Calculated properties

[HSE06] monoclinic BaW2O4(PO4)2 (P2_1/c, #14): computed band-gap energy = 5.3 eV
[HSE06] monoclinic Ba2GdPaO6 (C2/m, #12): computed band-gap energy = 5.3 eV
[HSE06] tetragonal SrCeV2O8 (I-4m2, #119): computed band-gap energy = 3.1 eV
[r2SCAN+rVV10] triclinic C14H19NO5 (P1, #1): computed band-gap energy = 3.7 eV
[HSE06] tetragonal K3MnCl7 (P4/mbm, #127): computed band-gap energy = 2.1 eV
[HSE06] K2MnV2O7 (P-421m): computed band-gap energy = 3.5 eV
[HSE06] monoclinic C4H14F6N2O6P2U2 (P2_1/c, #14): computed band-gap energy = 3.4 eV
[HSE06] tetragonal niobium tetratelluride (P4/ncc, #130): computed band-gap energy = 0.0 eV; vs measured: NbTe4 (P4/mcc): band gap = 0 eV (metallic, no gap)